Calculated properties

1. Cd2Zn3O5 (#166): r²SCAN volumetric mass density 7.506 g/cm³, average nearest-neighbour interatomic distance 2.195 Å, a-axis length 3.138 Å, c-axis lattice parameter 38.98 Å, average Cd-site bond length (6 nearest neighbors) 2.337 Å
2. WNiPd3 (Cm): r²SCAN volumetric mass density 13.30 g/cm³, average nearest-neighbour interatomic distance 2.631 Å, a-axis length 8.593 Å, unit-cell parameter b 3.729 Å, c-axis lattice parameter 6.125 Å, angle between the a and c axes of the conventional cell 134.4 degrees
3. GaAl3AsP2Sb (#8): HSE volumetric mass density 3.677 g/cm³, average nearest-neighbour interatomic distance 2.437 Å, a-axis length 8.049 Å, unit-cell parameter b 8.054 Å, c-axis lattice parameter 5.702 Å, angle between the a and c axes of the conventional cell 90.06 degrees
4. HgZn3Se2Te2 (#8): HSE volumetric mass density 6.098 g/cm³, average nearest-neighbour interatomic distance 2.542 Å, a-axis length 15.80 Å, unit-cell parameter b 4.261 Å, c-axis lattice parameter 7.398 Å, angle between the a and c axes of the conventional cell 117.7 degrees
5. Sn4Se7S (#8): r²SCAN+rVV10 volumetric mass density 5.650 g/cm³, average nearest-neighbour interatomic distance 2.682 Å, a-axis length 25.71 Å, unit-cell parameter b 3.806 Å, c-axis lattice parameter 6.587 Å, angle between the a and c axes of the conventional cell 104.8 degrees
6. Sc2Cd (Cmcm): r²SCAN volumetric mass density 4.902 g/cm³, average nearest-neighbour interatomic distance 3.020 Å, a-axis length 3.501 Å, unit-cell parameter b 15.69 Å, c-axis lattice parameter 4.991 Å, average Cd-site bond length (12 nearest neighbors) 3.187 Å
7. Y5LuN6 (#12): r²SCAN volumetric mass density 6.744 g/cm³, average nearest-neighbour interatomic distance 2.419 Å, a-axis length 5.965 Å, unit-cell parameter b 10.33 Å, c-axis lattice parameter 5.964 Å, angle between the a and c axes of the conventional cell 109.5 degrees
8. gallium orthoniobate (#216), uniaxially strained by +0.75% along [110]: r²SCAN volumetric mass density 2.509 g/cm³, average nearest-neighbour interatomic distance 1.820 Å, shortest Nb–neighbor distance in the first coordination shell 1.833 Å, d_max from Nb to its first coordination shell 1.836 Å, average transverse strain -0.306 %
9. KTlPbI4 (Cm): HSE volumetric mass density 5.042 g/cm³, average nearest-neighbour interatomic distance 3.324 Å, a-axis length 15.92 Å, unit-cell parameter b 4.651 Å, c-axis lattice parameter 10.02 Å, angle between the a and c axes of the conventional cell 121.7 degrees
10. Ta2RhCu (P4/mmm): GGA-PBEsol volumetric mass density 14.62 g/cm³, average nearest-neighbour interatomic distance 2.743 Å, a-axis length 2.813 Å, c-axis lattice parameter 7.581 Å, average Cu-site bond length (12 nearest neighbors) 2.763 Å
11. Be2Cd2SeTe3 (#38): r²SCAN volumetric mass density 5.426 g/cm³, average nearest-neighbour interatomic distance 2.494 Å, a-axis length 4.158 Å, unit-cell parameter b 8.389 Å, c-axis lattice parameter 12.37 Å, average Be-site bond length (4 nearest neighbors) 2.455 Å
12. AgZnSbO4 (#82): r²SCAN volumetric mass density 5.259 g/cm³, average nearest-neighbour interatomic distance 1.964 Å, a-axis length 5.245 Å, c-axis lattice parameter 8.242 Å, average Sb-site bond length (4 nearest neighbors) 1.885 Å